W(110), with half a layer of O in threefold hollows (2×1), surface W atom (bonded to O and 10 W, and to O of the adsorbate; 1.2 Å below the adsorbate-free surface's top heavy atom; one of 2 alike) beside reacted HCOOH (split into CH2O (on W) and O (on W)), coverage 0.88 per nm²
functional: RPBE ΔSCF on r2SCAN+rVV10 geometries
remark: its lab check passed, but had no case like this; other products may be lower
W 4f7/2 binding energy (referenced to the Fermi level, calibrated to one measured line): 31.67 eV
W 4f7/2 CLS relative to the substrate component: 0.28 eV

Si, Mn_i–B_Si pair, μ_tot(q = +1) = 5 μB, μ_tot(q = 0) = 4 μB
functional: DD-r2SCAN
remark: such barriers missed their lab check, and real ones can be far lower
Marcus barrier for electron capture in charge state +1: 0.52 eV
hole capture barrier Eb (classical, CCD, initial charge state q = 0): 1.05 eV
Marcus barrier for valence-band hole capture by the 0 charge state: 1.19 eV